DFT results

When Sc2CrGaC [P4/mmm, #123] is calculated with r2SCAN, the nearest-neighbour Cr–C distance is 2.01 Å, the nearest-neighbour Sc–C distance is 2.23 Å and the nearest-neighbour Sc–Ga distance is 3.00 Å.
When Na2Li5Sn4 [R-3m, #166] is calculated with r2SCAN, the Li–Li nearest-neighbor distance is 2.71 Å, the Sn–Sn nearest-neighbor distance is 2.78 Å, the nearest-neighbour Li–Sn distance is 2.82 Å and the nearest-neighbour Na–Li distance is 2.85 Å.
We ran r2SCAN+rVV10 on ordered NpOI0.5Br0.5 [P4mm, #99] and found that its nearest-neighbour Np–O distance is 2.34 Å, its nearest-neighbour Np–Br distance is 3.21 Å and its nearest-neighbour Np–I distance is 3.38 Å.
We ran r2SCAN on La3Pd6Ag2 [Im-3m, #229] and found that its nearest-neighbour Pd–Ag distance is 2.78 Å and its nearest-neighbour La–Pd distance is 2.89 Å.
When Fr5AgSb2 [R-3m] is calculated with r2SCAN+rVV10, the nearest-neighbour Ag–Sb distance is 2.68 Å, the nearest-neighbour Fr–Sb distance is 3.87 Å, the nearest-neighbour Fr–Ag distance is 3.88 Å and the Fr–Fr nearest-neighbor distance is 4.08 Å.
We ran r2SCAN on Li2PdH5 [Cmcm, #63] and found that its nearest-neighbour Pd–H distance is 1.62 Å and its nearest-neighbour Li–H distance is 1.90 Å.
We ran r2SCAN on Pd6SnBi2 [I4mm, #107] and found that its nearest-neighbour Pd–Bi distance is 2.72 Å, its nearest-neighbour Pd–Sn distance is 2.80 Å and its Pd–Pd nearest-neighbor distance is 2.82 Å.
We ran r2SCAN+rVV10 on Rb2KUSe4 [P2/m] and found that its nearest-neighbour U–Se distance is 2.67 Å, its nearest-neighbour K–Se distance is 3.20 Å and its nearest-neighbour Rb–Se distance is 3.32 Å.
We ran r2SCAN+rVV10 on CsRb2ScI6 [R3] and found that its nearest-neighbour Sc–I distance is 2.90 Å, its nearest-neighbour Rb–I distance is 3.59 Å and its nearest-neighbour Cs–I distance is 3.64 Å.
We ran r2SCAN on Sr3In4 [Immm, #71] and found that its In–In nearest-neighbor distance is 2.86 Å and its nearest-neighbour Sr–In distance is 3.45 Å.
When Ag2BiSbSe4 [I-4m2, #119] is calculated with r2SCAN, the nearest-neighbour Sb–Se distance is 2.87 Å, the nearest-neighbour Ag–Se distance is 2.88 Å and the nearest-neighbour Bi–Se distance is 2.88 Å.
We ran r2SCAN on Ag2Au9Sn [P4/mmm, #123] and found that its nearest-neighbour Ag–Au distance is 2.90 Å, its Au–Au nearest-neighbor distance is 2.90 Å and its nearest-neighbour Au–Sn distance is 2.95 Å.
When Y2Fe3Ir2B4 [Fmmm, #69] is calculated with r2SCAN, the nearest-neighbour Fe–B distance is 2.05 Å, the nearest-neighbour Ir–B distance is 2.12 Å and the nearest-neighbour Y–B distance is 2.93 Å.
When KScPuCl6 [P-31c, #163] is calculated with r2SCAN+U, the nearest-neighbour Sc–Cl distance is 2.52 Å, the nearest-neighbour Pu–Cl distance is 2.84 Å and the nearest-neighbour K–Cl distance is 3.14 Å.
We ran r2SCAN+U on CaInVF6 [P312, #149] and found that its nearest-neighbour V–F distance is 1.95 Å, its nearest-neighbour Ca–F distance is 2.26 Å and its nearest-neighbour In–F distance is 2.75 Å.
When Ti3VZn4 [Pmmm] is calculated with r2SCAN, the Zn–Zn nearest-neighbor distance is 2.72 Å, the nearest-neighbour Ti–V distance is 2.73 Å, the nearest-neighbour Ti–Zn distance is 2.75 Å and the Ti–Ti nearest-neighbor distance is 2.78 Å.
When Zr3Au2Zn9 [Immm, #71] is calculated with r2SCAN, the Zn–Zn nearest-neighbor distance is 2.37 Å, the nearest-neighbour Au–Zn distance is 2.57 Å and the nearest-neighbour Zr–Zn distance is 2.91 Å.
We ran r2SCAN+rVV10 on Sr2ZnBiSb [P21/m, #11] and found that its nearest-neighbour Zn–Sb distance is 2.69 Å, its nearest-neighbour Zn–Bi distance is 2.87 Å and its nearest-neighbour Sr–Zn distance is 3.18 Å.
We ran r2SCAN on Sr2IrCuN [P4/mmm] and found that its nearest-neighbour Ir–N distance is 1.88 Å, its nearest-neighbour Sr–N distance is 2.69 Å and its nearest-neighbour Sr–Cu distance is 3.28 Å.
We ran r2SCAN+rVV10 on K2ZrSe2S [C2/c] and found that its nearest-neighbour Zr–S distance is 2.33 Å, its nearest-neighbour Zr–Se distance is 2.62 Å and its nearest-neighbour K–S distance is 3.12 Å.
When MgTi2V [P4/mmm, #123] is calculated with r2SCAN, the nearest-neighbour Ti–V distance is 2.69 Å and the nearest-neighbour Mg–Ti distance is 3.04 Å.
When HT-K2LiAlF6 is calculated with r2SCAN, the nearest-neighbour Al–F distance is 1.80 Å, the nearest-neighbour Li–F distance is 1.94 Å and the nearest-neighbour K–F distance is 2.73 Å.
When BaAu11Al [C2/m, #12] is calculated with r2SCAN, the nearest-neighbour Au–Al distance is 2.56 Å, the Au–Au nearest-neighbor distance is 2.75 Å and the nearest-neighbour Ba–Au distance is 3.39 Å.
When SrMg4Ir [Pmma, #51] is calculated with r2SCAN, the nearest-neighbour Mg–Ir distance is 2.64 Å and the nearest-neighbour Sr–Ir distance is 3.13 Å.
We ran r2SCAN+U on PrMoO4 [C2/c, #15] and found that its nearest-neighbour Mo–O distance is 1.85 Å and its nearest-neighbour Pr–O distance is 2.42 Å.
When HfRh4 [I4/m, #87] is calculated with r2SCAN, the Rh–Rh nearest-neighbor distance is 2.67 Å and the nearest-neighbour Hf–Rh distance is 2.73 Å.
We ran r2SCAN on Y3MgIr3Zn2 [Amm2, #38] and found that its nearest-neighbour Ir–Zn distance is 2.62 Å, its nearest-neighbour Mg–Ir distance is 2.66 Å and its nearest-neighbour Y–Ir distance is 2.79 Å.
We ran r2SCAN on La3Au8In3 [Immm, #71] and found that its Au–Au nearest-neighbor distance is 2.72 Å, its nearest-neighbour Au–In distance is 2.75 Å and its nearest-neighbour La–Au distance is 3.24 Å.
We ran r2SCAN on ordered RuAs1.5P0.5 [Pm, #6] and found that its nearest-neighbour Ru–P distance is 2.36 Å, its nearest-neighbour As–P distance is 2.42 Å, its nearest-neighbour Ru–As distance is 2.43 Å and its As–As nearest-neighbor distance is 2.44 Å.
When Ti12InSn3 [Pmmm] is calculated with r2SCAN, the Ti–Ti nearest-neighbor distance is 2.63 Å, the nearest-neighbour Ti–Sn distance is 2.94 Å and the nearest-neighbour Ti–In distance is 2.95 Å.
When SrScZn4 [P6/mmm] is calculated with r2SCAN, the Zn–Zn nearest-neighbor distance is 2.55 Å, the nearest-neighbour Sc–Zn distance is 2.90 Å and the nearest-neighbour Sr–Zn distance is 3.45 Å.
We ran r2SCAN on Ca8Rh2Sn [C2/m, #12] and found that its nearest-neighbour Ca–Rh distance is 2.93 Å and its nearest-neighbour Ca–Sn distance is 3.30 Å.